Calculated properties

crystal & symmetry & theory & formation energy per atom [eV per atom] & expt. \\
\hline
CdThSe$_{3}$ & Cmcm & DFT-r2SCAN & -1.49 & - \\
AuScHCl & Cmc2$_{1}$ & r²SCAN+rVV10 & -1.05 & - \\
CaF$_{2}$ & Fm-3m & DFT-HSE06 & -4.08 & formation enthalpy = -290.3 kcal/mol \\
ordered CsBr$_{1.5}$Cl$_{1.5}$ & P2$_{1}$/m & r²SCAN+rVV10 & -1.28 & - \\
LiAsF$_{6}$·3H$_{2}$O & P6$_{3}$mc & r²SCAN+rVV10 & -1.81 & - \\
RbTaO3 & R3m & DFT-r2SCAN & -2.82 & - \\
Na$_{3}$BiO$_{3}$ & I-43m & DFT-r2SCAN & -1.56 & - \\
LiSn$_{2}$P$_{2}$ & R-3m & r²SCAN+rVV10 & -0.28 & - \\
LiN$_{2}$ & P6$_{3}$/mmc & DFT-r2SCAN & -0.27 & - \\
Sr$_{3}$MgTiN$_{4}$ & Pnna & DFT-r2SCAN & -1.19 & - \\
PbI$_{2}$ & P4$_{2}$/nmc & r²SCAN+rVV10 & -0.63 & PbI2 (trigonal, P-3m1): formation enthalpy = -175.5 kJ/mol (298 K) \\
TmAgGe$_{2}$S$_{4}$ & Cm & r²SCAN+rVV10 & -0.88 & - \\
AgO & C2/c & r²SCAN+rVV10 & -0.18 & Ag2O2 (P21/c): formation enthalpy = -5.8 kcal/mol (298 K) \\
NaTlSb$_{2}$S$_{4}$ & C2 & r²SCAN+rVV10 & -0.57 & - \\
NaGeTaO$_{5}$ & C2/c & DFT-r2SCAN & -2.50 & - \\
YZrNbH$_{3}$ & P4/nmm & DFT-r2SCAN & -0.51 & - \\